DFT results

Calculations on the etch step (*O)3SiF + MeOH(g) → (*O)2SiF(OCH3) + *OH (MeOH breaking the Si-O back bond) on amorphous SiO2 with 4.1 OH per nm² (at the Si that starts bonded to F at 1.58, O at 1.60, O at 1.61 and O at 1.63 Å, whose 1.63 Å bond breaks, 1.45 nm² cell) with HSE06-D3(BJ)//r2SCAN+rVV10 with a ωB97M-V cluster correction (remark: r2SCAN+rVV10 missed its lab check on barriers; one patch of a glass that a learned potential made; one site of one small amorphous model; the reference surface relaxed to a lower form; the surface is metastable, as it has a lower form) yield a reaction barrier measured from the adsorbed initial state of 1.50 eV, a transition-state energy relative to the separated reactants of 0.89 eV and a reverse activation barrier of 2.01 eV. Calculations on the etch step (*Si)2(*SiH)SiF + HF(g) + H2O(g) → (*Si)2SiF2 + *SiH2 + H2O(g) (HF breaking the Si-Si dimer bond, with H2O as the proton's relay; doped with P; P in place of a subsurface Si, two bonds from the site) on H-terminated Si(100)-(2×1) (one H per dimer atom) (periodic slab with a lateral area of 1.18 nm²) with RPBE//r2SCAN+rVV10 (remark: r2SCAN+rVV10 missed its lab check on barriers; a higher saddle may lie on the way; a state is metallic, and so sensitive to the k-mesh; for very heavy doping, and the dopant's effect is uncertain by about 0.1 eV; the saddle covers only part of the step) yield a reaction barrier measured from the adsorbed initial state of 1.48 eV, a transition-state energy relative to the separated reactants of 1.17 eV and a reverse barrier from the adsorbed products of 1.96 eV.